Q: What does HSE06-D3(BJ)//r2SCAN+rVV10 give for the etch step (*O)3SiF + H(g) → (*O)2SiF• + *OH (H• breaking the Si-O back bond, from the O side) on amorphous SiO2 with an OH coverage of 4.1 nm⁻² (at a site where one Si atom starts bonded to F at 1.58, O at 1.60, O at 1.61, O at 1.63 Å, 1.45 nm² cell) (remark: this method missed its lab check on barriers; one patch of a glass that a learned potential made; one site of one small amorphous model; semilocal DFT tends to lower or remove radicals' barriers; the reference surface relaxed to a lower form; the surface is metastable, as it has a lower form)?
A: The reaction barrier with respect to the adsorbed reactant is 1.57 eV, the relative energy of the transition state, with the separated reactants as zero is 1.54 eV, the reverse reaction barrier is 1.81 eV and the overall energy barrier (largest energy rise from any state to any later state) is 1.57 eV.